[DFT (r2SCAN)] alpha-Al2O3, P_Al, net spin 0 μB at charge -2 and 1 μB at charge -3 (remark: one charge is never the lowest (negative U); such values missed their lab check): reorganization energy in charge state -2, from the optimized geometry of charge state -3 = 2.09 eV, dimensionless Huang–Rhys coupling constant S for the defect relaxing in charge state -2 from its charge -3 geometry = 44, accepting-mode phonon energy ħΩ for charge state -2, along the -2/-3 configuration coordinate = 42 meV, accepting-mode phonon energy ħΩ for charge state -3, along the -2/-3 configuration coordinate = 44 meV, full width at half maximum of the emission band at 0 K for hole capture at charge -3 = 0.74 eV
[RPA@PBEsol//r2SCAN+rVV10] GaMe3 adsorbed on amorphous HfO2 with 6.7 OH per nm², coverage 0.84 per nm², intact (remark: not checked against measurements; one small patch, and a learned potential made the glass): adsorption energy, negative when adsorption is favourable = -0.95 eV
[PBEsol ΔSCF on HSE06 geometries] SiO2 on Si(001) (model 3), added F atom (bonded to 1 Si at 1.62 Å; 2.2 Å into the Si from the interface) at a regular Si-Si bond with added 2 F (charge 0; 0.6 Å into the Si from the interface) in a stack (remark: atoms' shifts narrowly missed their lab check; one small model of the interface; atoms move off their sites): F 1s peak position in binding energy (zero at the Si VBM, one-point experimental calibration) = 685.63 eV
[PBEsol on rescaled r2SCAN geometries] CuAl2 [I4/mcm, no. 140], Mo_Al-O_i pair, θ phase structure, 96-site supercell, 3.68 Å apart, sharing 1 host neighbour, O beside 4 Al (remark: not checked against measurements; the interaction reaches far, so further shells and periodic images may matter): pair binding energy (positive when binding is favorable) = 0.192 eV
[r2SCAN+rVV10] Pt_6 cluster adsorbed on Cu(111), lowest heaped or upright form: shortest Pt-Pt distance in the cluster = 2.61 Å, shortest bond length to surface Cu = 2.40 Å, net Bader charge of the cluster = -1.51 e, net Hirshfeld spin moment of the cluster = 0.0 Bohr magnetons, cluster/support interaction energy with the isolated cluster kept at its adsorbed geometry (positive for attraction) = 12.95 eV
[r2SCAN-D4//ωB97X-D3(BJ)] homogeneous gas-phase reaction of MoO2Br2 with SiH3N(CH3)2 producing MoO2(N(CH3)2)Br with release of SiH3Br (remark: not checked against measurements): enthalpy change of the reaction at 298 K = -26.4 kJ mol⁻¹
[ωB97M-V//ωB97X-D3(BJ)] gas-phase dissociation ZnEt(NEtMe)⁺ → ZnEt⁺ + NEtMe (remark: not checked against measurements): energy change on dissociation at 0 K = 2.73 eV
[CCSD(T)//ωB97X-D3(BJ)] dissociative ionization of gaseous SiHBrI2 into SiHBrI + I⁺ + 2 e⁻ by electron impact (remark: not checked against measurements): E_th (thermochemical, 0 K) = 13.22 eV
[r2SCAN+rVV10//rev-vdW-DF2] the reaction NH3* → NH2* + H* on Si-terminated NiSi2(111) (remark: not checked against measurements): ΔE_rxn (species adsorbed separately) = -0.36 eV
[rev-vdW-DF2] Cu_5/β-Si3N4(10-10) with surface NH2 and NH densities of 4.5 and 4.5 nm⁻², respectively, lowest form found, unreacted with the surface (remark: the same calculation in r2SCAN+rVV10 missed its lab check): energy per atom relative to the bulk metal = 1.36 eV, E_bind per atom, free-atom reference (positive = stable) = 2.24 eV, E_frag (3 + 2 atoms, fragments adsorbed) = 1.05 eV
[ωB97X-D3(BJ)] gaseous Bi(SiH3)2, name: bis(silyl)bismuth: center-to-ligand Bi-Si separation = 2.599 Å, angle subtended at Bi by two Si atoms = 84 degrees
[r2SCAN + T-matrix and Boltzmann transport] 4H-SiC [P63mc], Pb on Si's site, 4H polytype, hexagonal (h) Si site, neutral, 1e20 defects/cm³ (remark: this method missed its lab check): ⟨τ_ph-def⁻¹⟩ at 2 THz (mass difference only) = 5.0 ns⁻¹, ⟨τ_ph-def⁻¹⟩ at 3 THz (mass difference only) = 72 ns⁻¹, ⟨τ_ph-def⁻¹⟩ at 4 THz (mass difference only) = 890 ns⁻¹, ⟨τ_ph-def⁻¹⟩ at 6 THz (mass difference only) = 130 ns⁻¹, ⟨τ_ph-def⁻¹⟩ at 8 THz (mass difference only) = 61 ns⁻¹, ⟨τ_ph-def⁻¹⟩ at 12 THz (mass difference only) = 69 ns⁻¹
[DFT (r2SCAN)] amorphous In-Ga-Zn oxide (In:Ga:Zn = 1:2:1), O atom (bonded to 1 In and 2 Ga; 3.52 Å from the defect) at an O vacancy holding one H (charge +1; as H on metal; the missing O was bonded to 1 In and 2 Ga; nearest metals Ga at 1.9 Å, In at 2.0 Å, Ga at 2.9 Å, In at 3.1 Å and Zn at 3.3 Å) (remark: not checked against measurements; a learned potential made the glass; includes a lasting rearrangement of the glass; without the cell's charged background, about 0.2 eV higher per unit of positive charge; with the core hole its sign may differ): O 1s XPS binding energy shift (initial-state approximation) referenced to the mean of all O sites in the defect-free film = 0.59 eV, initial-state O 1s core-level binding energy shift relative to the same atom in the defect-free structure = -0.12 eV
[PBEsol ΔSCF on r2SCAN+rVV10 geometries] gaseous tetrakis(dimethylamido)tin (Sn(NMe2)4), Sn atom (bonded to 4 N), isolated molecule (remark: its calibration, in a metal, may not carry over): Sn 3d5/2 binding energy (referenced to the vacuum level, calibrated to one measured line) = 491.33 eV
[RPBE//r2SCAN+rVV10] initially clean TiN(100) after adsorption of 16.8 H atoms per nm², removal of one surface atom as TiH(g), 0.71 nm² cell (remark: not checked against measurements; a rebuilt layer, which a real surface needn't reach; an upper bound): lowest removal energy found among the sites, with any ligands supplied by the surface = 6.37 eV
[rev-vdW-DF2 on r2SCAN+rVV10 geometries] a-SiC:H with 42 at.% H (modeled as Si40C44H60), reaction Si-Si + HF → Si-F + H-Si of one molecule with one Si-Si bond, at one 2.4 Å bond picked as typical, with the attacked Si bonded to 1 H, 1 C and 2 Si, and the leaving Si to 3 C and 1 Si at angles of 89°, 111° and 119° to the bond (remark: barely checked against measurements; the glass is a bond-switching model; other bonds change too; probably about 0.2 eV too low, to judge by coupled cluster on molecules; the highest of 2 saddles): reaction barrier measured from the free molecule and the empty glass = 1.48 eV, ΔE‡ relative to the molecule's lowest minimum beside the bond = 1.91 eV